Computed values

## 7-ML WS₂ with AbA/BcB/CaC/AbA/BcB/CaC/AbA interlayer registry, stacking written from the bottom layer up, anion sites capitalized
rev-vdW-DF2 with spin-orbit coupling results
remark: not checked against measurements
layer-resolved CBM weight (layer 4, numbered bottom to top): 7 %
layer-resolved CBM weight (layer 5, numbered bottom to top): 2 %
layer-resolved CBM weight (layer 6, numbered bottom to top): 0.00 %
layer-resolved CBM weight (layer 7, numbered bottom to top): 0.00 %